[MACE-MPA-0+D3(BJ) (machine-learned potential)] Na₂BaSnO₄ (sodium barium tin oxide) in I4̄2m: shear modulus (Hill average) = 23.05 GPa, Young's modulus (Hill average) = 61.40 GPa, elastic constant C11 = 133.8 GPa, elastic constant C12 = 39.28 GPa, elastic constant C13 = 43.51 GPa, elastic constant C33 = 62.99 GPa
[EAM (force field)] Mo-Au compound MoAu₂ in Fd3̄m (remark: doubtful: the cell is unstable against strain in DFT): shear modulus (Hill average) = 70.60 GPa, Young's modulus (Hill average) = 193.1 GPa, elastic constant C11 = 317.7 GPa, elastic constant C12 = 205.6 GPa, elastic constant C44 = 82.39 GPa, Poisson's ratio (Hill average) = 0.367
[DFT (PBEsol)] In3AlP3Sb in R3m: shear modulus (Hill average) = 27.19 GPa, Young's modulus (Hill average) = 70.99 GPa, elastic constant C11 = 98.19 GPa, elastic constant C12 = 43.87 GPa, elastic constant C13 = 36.47 GPa, elastic constant C33 = 117.2 GPa
[PET-OMat-S (machine-learned potential)] ordered TiIn₀.₅Al₀.₅ in P4/mmm: shear modulus (Hill average) = 57.09 GPa, Young's modulus (Hill average) = 144.0 GPa, elastic constant C11 = 180.0 GPa, elastic constant C12 = 46.27 GPa, elastic constant C13 = 73.56 GPa, elastic constant C33 = 156.8 GPa
[DFT (PBEsol)] Ac3LuO6 in Cm: shear modulus (Hill average) = 35.81 GPa, Young's modulus (Hill average) = 94.70 GPa, highest zone-centre vibration of the computed cell = 533.5 cm⁻¹, energy of mixing from Ac2O3 and Lu2O3 in the P-3m1 structure = 49.70 meV/atom, Poisson's ratio (Hill average) = 0.322, longitudinal speed of sound in a polycrystal = 3.809 km/s
[PET-OMAD-S+D3(BJ) (machine-learned potential)] Ga₇P₂As₃Sb₂ in R3m: shear modulus (Hill average) = 35.42 GPa, Young's modulus (Hill average) = 90.50 GPa, elastic constant C11 = 119.8 GPa, elastic constant C12 = 43.36 GPa, elastic constant C13 = 36.89 GPa, elastic constant C33 = 136.4 GPa
[PET-OMat-S+D3(BJ) (machine-learned potential)] TiVSn₂O₈ (titanium vanadium tin oxide) in Immm: shear modulus (Hill average) = 93.78 GPa, Young's modulus (Hill average) = 243.6 GPa, highest zone-centre vibration of the computed cell = 758.5 cm⁻¹, Poisson's ratio (Hill average) = 0.299, longitudinal speed of sound in a polycrystal = 7.607 km/s, transverse speed of sound in a polycrystal = 4.074 km/s
[Stillinger-Weber (force field)] ordered CdS₀.₅Se₀.₂₅Te₀.₂₅ in P3m1: shear modulus (Hill average) = 30.33 GPa, Young's modulus (Hill average) = 76.42 GPa, elastic constant C11 = 92.90 GPa, elastic constant C12 = 33.25 GPa, elastic constant C13 = 30.75 GPa, elastic constant C33 = 102.7 GPa
[PET-OMat-S (machine-learned potential)] BaIr2Ni in R3m: shear modulus (Hill average) = 35.59 GPa, Young's modulus (Hill average) = 94.05 GPa, elastic constant C11 = 241.7 GPa, elastic constant C12 = 109.1 GPa, elastic constant C13 = 9.15 GPa, elastic constant C33 = 129.3 GPa
[PET-OMAD-S+D3(BJ) (machine-learned potential)] Cs₂SnCl₂I₂ in I4/mmm: shear modulus (Hill average) = 5.44 GPa, Young's modulus (Hill average) = 14.83 GPa, elastic constant C11 = 45.23 GPa, elastic constant C12 = 9.13 GPa, elastic constant C13 = 5.54 GPa, elastic constant C33 = 34.73 GPa
[PET-MAD-S 1.6 (machine-learned potential)] Na₂LiInBr₂Cl₄ in P1: shear modulus (Hill average) = 8.88 GPa, Young's modulus (Hill average) = 22.39 GPa, highest zone-centre vibration of the computed cell = 270.2 cm⁻¹, energy of mixing from Na2LiInBr6 and Na2LiInCl6 in the R3 structure = -1.064 meV/atom, Poisson's ratio (Hill average) = 0.260, longitudinal speed of sound in a polycrystal = 3.047 km/s
[SevenNet-l3i5 (machine-learned potential)] Ti-Ir-Pd-Al compound Ti₃Ir₂PdAl₃ in P6̄2m: shear modulus (Hill average) = 41.41 GPa, Young's modulus (Hill average) = 114.5 GPa, elastic constant C11 = 247.0 GPa, elastic constant C12 = 167.7 GPa, elastic constant C13 = 125.3 GPa, elastic constant C33 = 179.2 GPa
[rVV10] ScSb₃Se₂Te₄ in Pm: shear modulus (Hill average) = 18.59 GPa, Young's modulus (Hill average) = 46.59 GPa, Poisson's ratio (Hill average) = 0.253
[Stillinger-Weber (force field)] Hg₆S₃Se₂Te in P4̄m2: shear modulus (Hill average) = 19.18 GPa, Young's modulus (Hill average) = 51.67 GPa, elastic constant C11 = 80.68 GPa, elastic constant C12 = 38.87 GPa, elastic constant C13 = 47.78 GPa, elastic constant C33 = 77.16 GPa
[SevenNet-0 (machine-learned potential)] Sr-Au-Ag compound SrAu₃Ag₂ in P6/mmm: shear modulus (Hill average) = 19.63 GPa, Young's modulus (Hill average) = 54.14 GPa, elastic constant C11 = 90.88 GPa, elastic constant C12 = 54.64 GPa, elastic constant C13 = 64.63 GPa, elastic constant C33 = 142.2 GPa
[SevenNet-0 (machine-learned potential)] CrTiCoSi (chromium titanium cobalt silicide) in F4̄3m: shear modulus (Hill average) = 44.09 GPa, Young's modulus (Hill average) = 124.0 GPa, elastic constant C11 = 271.1 GPa, elastic constant C12 = 194.7 GPa, elastic constant C44 = 48.50 GPa, Poisson's ratio (Hill average) = 0.406
[MACE-MPA-0 (machine-learned potential)] MgIn₂Se₂Te₂ in C2: shear modulus (Hill average) = 13.59 GPa, Young's modulus (Hill average) = 34.77 GPa, Poisson's ratio (Hill average) = 0.280, longitudinal speed of sound in a polycrystal = 3.062 km/s, transverse speed of sound in a polycrystal = 1.694 km/s, elastic Debye temperature = 174.4 K
[PET-OMat-S (machine-learned potential)] Sc6In3P2N in C2/m: shear modulus (Hill average) = 42.72 GPa, Young's modulus (Hill average) = 106.8 GPa, highest zone-centre vibration of the computed cell = 400.3 cm⁻¹, energy of mixing from Sc2InN and Sc2InP in the R-3m structure = 38.71 meV/atom, Poisson's ratio (Hill average) = 0.250, longitudinal speed of sound in a polycrystal = 5.252 km/s
[PET-OMat-S (machine-learned potential)] Zn-Mn-Sn compound ZnMnSn in P4/nmm (remark: not the ground state): shear modulus (Hill average) = 38.51 GPa, Young's modulus (Hill average) = 96.19 GPa, elastic constant C11 = 102.3 GPa, elastic constant C12 = 39.07 GPa, elastic constant C13 = 36.18 GPa, elastic constant C33 = 155.4 GPa
[SevenNet-l3i5 (machine-learned potential)] AuCuAl2Se4 in I-4: shear modulus (Hill average) = 17.84 GPa, Young's modulus (Hill average) = 48.80 GPa, elastic constant C11 = 77.38 GPa, elastic constant C12 = 52.48 GPa, elastic constant C13 = 54.04 GPa, elastic constant C33 = 79.57 GPa
[DFT-LDA] HgZn2S2Te in P3m1: shear modulus (Hill average) = 23.33 GPa, Young's modulus (Hill average) = 62.54 GPa, elastic constant C11 = 100.3 GPa, elastic constant C12 = 48.91 GPa, elastic constant C13 = 43.64 GPa, elastic constant C33 = 115.6 GPa
[DFT (PBEsol)] Pb₂ZnSn₃S₆ (lead zinc tin sulfide) in C2/m: shear modulus (Hill average) = 19.42 GPa, Young's modulus (Hill average) = 50.60 GPa, Poisson's ratio (Hill average) = 0.303, longitudinal speed of sound in a polycrystal = 3.353 km/s, transverse speed of sound in a polycrystal = 1.783 km/s
[MACE-MPA-0 (machine-learned potential)] Cd₅SnS₅Te in P3m1: shear modulus (Hill average) = 8.66 GPa, Young's modulus (Hill average) = 24.86 GPa, elastic constant C11 = 75.87 GPa, elastic constant C12 = 56.76 GPa, elastic constant C13 = 47.89 GPa, elastic constant C33 = 125.2 GPa
[PET-OMat-S (machine-learned potential)] Sn₃Ge₃S₂Te₄ in Cm: shear modulus (Hill average) = 16.12 GPa, Young's modulus (Hill average) = 40.68 GPa, Poisson's ratio (Hill average) = 0.262, longitudinal speed of sound in a polycrystal = 2.998 km/s, transverse speed of sound in a polycrystal = 1.703 km/s, elastic Debye temperature = 184.3 K